We ran harmonic transition-state theory on RPBE//rev-vdW-DF2 on cyclo[CH(SiH)CHCHCHCH]* → cyclo[CH(Si)CHCHCHCH]* + H* on the Ni/Si-terminated NiSi(010) surface (axes b < a < c) and found that its 300 °C reverse rate constant per site at unit coverages, log10(k/s⁻¹) is 8.7.
We ran harmonic transition-state theory on r2SCAN+rVV10//rev-vdW-DF2 on the reaction Ta(cyclo[CCHCHCHCH])(CO)4* → Ta(CO)4* + cyclo[CCHCHCHCH]* on N-terminated ε-TaN(10-11) (remark: the same calculation in rev-vdW-DF2 missed its lab check on barriers) and found that its 300 °C reverse rate constant per site at unit coverages, log10(k/s⁻¹) is -4.1.
When SiH2I2* → SiHI2* + H* over Ni-terminated δ-Ni2Si(100) (axes b < a < c) in the presence of 5.7 Cl per nm² (slab area 1.05 × 10⁻¹⁴ cm² per cell) is calculated with harmonic transition-state theory on rev-vdW-DF2 (remark: this method missed its lab check on clean surfaces' barriers), the 300 °C reverse rate constant per site at unit coverages, log10(k/s⁻¹) is 6.4 and the log10 of the probability of reaction per impinging gas molecule at 300 °C, provided the layer does not block it is 0.0.
When the reaction Ni(CH3C(CH2)CH3)(tmeda)Cl* → Ni(tmeda)Cl* + CH3C(CH2)CH3* on Al-terminated NiAl(100) (tmeda: tetramethylethylenediamine) is calculated with harmonic transition-state theory on r2SCAN+rVV10//rev-vdW-DF2 (remark: the same calculation in rev-vdW-DF2 missed its lab check on barriers; no saddle, as the path falls straight to the products; a reactant or product has no intact minimum), the 300 °C reverse rate constant per site at unit coverages, log10(k/s⁻¹) is -6.5.
When the decomposition of surface-bound CH3CH2I to surface-bound C2H5 and I on Mo(110) already carrying 5.3 I adatoms per nm² (slab area 1.12 × 10⁻¹⁴ cm² per cell) is calculated with harmonic transition-state theory on optB88-vdW//rev-vdW-DF2 (remark: the same calculation in rev-vdW-DF2 missed its lab check on clean surfaces' barriers; the layer rearranges into a higher form than its reference, and a lower one may exist), the 300 °C reverse rate constant per site at unit coverages, log10(k/s⁻¹) is 1.1.
We ran harmonic transition-state theory on r2SCAN+rVV10//rev-vdW-DF2 on the reaction Ti(NH3)CpCl2* → Ti(NH3)CpCl* + Cl* on N/Ti-terminated TiN(100) (remark: the same calculation in rev-vdW-DF2 missed its lab check on barriers; a lower minimum than the products' lies just after the saddle) and found that its 300 °C reverse rate constant per site at unit coverages, log10(k/s⁻¹) is 9.0.
When the dissociation of adsorbed WI2 into adsorbed WI and I on W(110) is calculated with harmonic transition-state theory on rev-vdW-DF2 (remark: this method missed its lab check on barriers; a pose with a barely broken bond is lower; the barrier may be too low, as DFT didn't follow the whole path), the 300 °C reverse rate constant per site at unit coverages, log10(k/s⁻¹) is 13.1.
We ran harmonic transition-state theory on RPBE//rev-vdW-DF2 on Al(CH3)3* + ZrI4* → Al(CH3)3I* + ZrI3* on the Al-terminated D023 ZrAl3(110) surface (remark: an adsorbate has partly split; close to its periodic image, so may depend on the cell's size; the path's real top is probably higher; only an estimate, as no saddle converged) and found that its 300 °C reverse rate constant per site at unit coverages, log10(k/s⁻¹) is -6.1.
When HCOOH* → HCO* + OH* on CH2CHCH2-precovered Rh(211) (2.8 CH2CHCH2/nm²) (slab area 1.07 × 10⁻¹⁴ cm² per cell) is calculated with harmonic transition-state theory on optB88-vdW//rev-vdW-DF2 (remark: the same calculation in rev-vdW-DF2 missed its lab check on clean surfaces' barriers; an adsorbed state may be short-lived; the layer rearranges into a higher form than its reference, and a lower one may exist), the 300 °C reverse rate constant per site at unit coverages, log10(k/s⁻¹) is 5.0.
We ran harmonic transition-state theory on rev-vdW-DF2 on the decomposition of SiCl2F* into SiCl2* and F* over the Mo/Si-terminated (110) facet of MoSi2 in its tetragonal phase (remark: this method missed its lab check on barriers; no saddle was found on the path) and found that its 300 °C reverse rate constant per site at unit coverages, log10(k/s⁻¹) is 11.6.
We ran harmonic transition-state theory on rev-vdW-DF2 on Si3H8(ads) → SiH3SiH2(ads) + SiH3(ads) on Mo5Si3(110) with Si termination (remark: this method missed its lab check on barriers; it probably has a faster way to split; only an estimate, as no saddle converged; a reactant or product has no intact minimum) and found that its 300 °C reverse rate constant per site at unit coverages, log10(k/s⁻¹) is -2.2.
We ran harmonic transition-state theory on RPBE//rev-vdW-DF2 on the formation of CoH(PF3)3* and PF3* from CoH(PF3)4* on the Co/Si-terminated (100) facet of CoSi already carrying 15.4 Si adatoms per nm² (slab area 1.56 × 10⁻¹⁴ cm² per cell) (remark: the layer is metastable; a lower path, on which other bonds change too, may exist) and found that its 300 °C reverse rate constant per site at unit coverages, log10(k/s⁻¹) is -1.6 and its base-10 logarithm of the reactive sticking coefficient at 300 °C is -20.8.
When SiHCl3* dissociation to SiHCl2* + Cl* on the (111) face of Si-terminated NiSi2 carrying 1.7 PF3 per nm² (slab area 1.15 × 10⁻¹⁴ cm² per cell) is calculated with harmonic transition-state theory on optB88-vdW//rev-vdW-DF2 (remark: the same calculation in rev-vdW-DF2 missed its lab check on clean surfaces' barriers; an adsorbed state may be short-lived; DFT didn't follow the whole path), the 300 °C reverse rate constant per site at unit coverages, log10(k/s⁻¹) is -1.1.
We ran harmonic transition-state theory on optB88-vdW//rev-vdW-DF2 on the reaction HfCpCl* → Hf(Cp)* + Cl* on Si-terminated HfSi(210) (axes b < c < a) (remark: the same calculation in rev-vdW-DF2 missed its lab check on barriers; a lower minimum than the products' lies just after the saddle) and found that its 300 °C reverse rate constant per site at unit coverages, log10(k/s⁻¹) is 9.9.
When CO2* → CO* + O* on Al/Ru-terminated RuAl(110) is calculated with harmonic transition-state theory on RPBE//rev-vdW-DF2, the 300 °C reverse rate constant per site at unit coverages, log10(k/s⁻¹) is -2.6 and the base-10 logarithm of the reactive sticking coefficient at 300 °C is -5.2.
When the reaction Al(CH3)3* → Al(CH3)2* + CH3* on the Al/Rh termination of RhAl(110) precovered by PF3 at 3.0 per nm² (slab area 1.01 × 10⁻¹⁴ cm² per cell) is calculated with harmonic transition-state theory on rev-vdW-DF2 (remark: this method missed its lab check on clean surfaces' barriers), the 300 °C reverse rate constant per site at unit coverages, log10(k/s⁻¹) is 7.6 and the log10 of the probability of reaction per impinging gas molecule at 300 °C, provided the layer does not block it is 0.0.